Ba1 Ge7 Lu6 O24 in P21/m by r2SCAN shifted to the HSE06 gap -> index of refraction along b at a wavelength of 589 nm 1.80, RI at 589 nm (13° from the c axis) 1.81, refractive index n at 30° from [100] (λ = 589 nm) 1.82
Mn1 Rb2 S2 in Ibam by r2SCAN+rVV10 shifted to the HSE06 gap -> refractive index along the a axis at 589 nm 2.00, index of refraction along b at a wavelength of 589 nm 1.99, refractive index along the c axis at 589 nm 2.12
RbHgAlF6 in P312 by r2SCAN shifted to the HSE06 gap -> refractive index perpendicular to the c axis at 589 nm 1.46, refractive index along the c axis at 589 nm 1.42
Br8 Cu1 Mn3 in C2/m by r2SCAN+U+rVV10 shifted to the HSE06 gap -> RI at 589 nm (6° from the c axis) 2.03, index of refraction along b at a wavelength of 589 nm 2.17, refractive index nearly perpendicular to (100) at a wavelength of 589 nm 2.22
Ca1 Cl5 Cs2 Tl1 in P4/mmm by r2SCAN+rVV10 shifted to the HSE06 gap -> refractive index perpendicular to the c axis at 589 nm 1.72, refractive index along the c axis at 589 nm 1.74
Ba3 O9 Sr1 Ta2 in P-3m1 by r2SCAN shifted to the HSE06 gap -> refractive index perpendicular to the c axis at 589 nm 2.04, refractive index along the c axis at 589 nm 2.01
Ge2O3 in R-3 by r2SCAN+rVV10 shifted to the HSE06 gap -> refractive index perpendicular to the c axis at 589 nm 2.07, refractive index along the c axis at 589 nm 1.99
Bi2 Cs1 Rb1 Sn2 in P3m1 by r2SCAN+rVV10 shifted to the HSE06 gap -> refractive index perpendicular to the c axis at 589 nm 4.38, refractive index along the c axis at 589 nm 3.20
Al1 Cd1 Po1 Sb1 in R3m by r2SCAN+rVV10 shifted to the HSE06 gap -> refractive index perpendicular to the c axis at 589 nm 3.79, refractive index along the c axis at 589 nm 3.99
Be1 Cl4 In1 Rb1 in P21/m by r2SCAN+rVV10 shifted to the HSE06 gap -> refractive index nearly perpendicular to (100) at a wavelength of 589 nm 1.84, RI at 589 nm (3° from the c axis) 1.86, index of refraction along b at a wavelength of 589 nm 1.87
CaRuO4 in Pbcn by r2SCAN shifted to the HSE06 gap -> refractive index along the a axis at 589 nm 2.72, index of refraction along b at a wavelength of 589 nm 2.73, refractive index along the c axis at 589 nm 3.09
C18H18O4S2 in C2 by r2SCAN+rVV10 shifted to the HSE06 gap -> RI at 589 nm (15° from the c axis) 1.75, index of refraction along b at a wavelength of 589 nm 1.83, refractive index n at 16° from [100] (λ = 589 nm) 2.09
Al1 Cr1 Mo1 O6 in P42nm by r2SCAN+U shifted to the HSE06 gap -> refractive index perpendicular to the c axis at 589 nm 2.70, refractive index along the c axis at 589 nm 2.72
Bi1 Li1 Np1 S4 in Imma by r2SCAN+rVV10 shifted to the HSE06 gap -> refractive index along the a axis at 589 nm 2.71, index of refraction along b at a wavelength of 589 nm 2.86, refractive index along the c axis at 589 nm 2.75
gallium sesquisulfide (Ga2S3) in R-3m by r2SCAN+rVV10 shifted to the HSE06 gap -> refractive index perpendicular to the c axis at 589 nm 3.04, refractive index along the c axis at 589 nm 2.94
Ac3TaO7 in Cmcm by r2SCAN shifted to the HSE06 gap -> refractive index along the a axis at 589 nm 2.07, index of refraction along b at a wavelength of 589 nm 2.05, refractive index along the c axis at 589 nm 2.04
Bi1 C1 Li2 O7 P1 in P21 by r2SCAN shifted to the HSE06 gap + spin-orbit coupling -> refractive index n at 21° from [100] (λ = 589 nm) 1.79, index of refraction along b at a wavelength of 589 nm 1.82, RI at 589 nm (11° from the c axis) 1.92
N3 Tb1 W1 in P21/m by r2SCAN shifted to the HSE06 gap -> refractive index n at 46° from [100] (λ = 589 nm) 2.62, index of refraction along b at a wavelength of 589 nm 2.64, RI at 589 nm (26° from the c axis) 2.80
Mo1 O6 Sc1 Zr1 in P42nm by r2SCAN+U shifted to the HSE06 gap -> refractive index perpendicular to the c axis at 589 nm 2.52, refractive index along the c axis at 589 nm 2.48
Cs7SbH2Br2 in Imm2 by r2SCAN+rVV10 shifted to the HSE06 gap -> refractive index along the a axis at 589 nm 2.67, index of refraction along b at a wavelength of 589 nm 4.17, refractive index along the c axis at 589 nm 2.57
Mn1 S6 Ta2 in P-1 by r2SCAN+rVV10 shifted to the HSE06 gap -> principal refractive index at 589 nm (28° from b) 2.94, RI at 589 nm (44° from the c axis) 3.55, refractive index n at 8° from [100] (λ = 589 nm) 4.63
Au1 Ba1 S1 Sc1 Se2 in Cmcm by r2SCAN shifted to the HSE06 gap -> refractive index along the a axis at 589 nm 3.13, index of refraction along b at a wavelength of 589 nm 2.97, refractive index along the c axis at 589 nm 3.18
Np1 O8 Pb2 Te1 in P21/c by r2SCAN shifted to the HSE06 gap -> RI at 589 nm (3° from the c axis) 2.16, index of refraction along b at a wavelength of 589 nm 2.19, refractive index nearly perpendicular to (100) at a wavelength of 589 nm 2.25
BaSrMgAsP in Cmc21 by r2SCAN+rVV10 shifted to the HSE06 gap -> refractive index along the a axis at 589 nm 3.23, index of refraction along b at a wavelength of 589 nm 3.22, refractive index along the c axis at 589 nm 3.22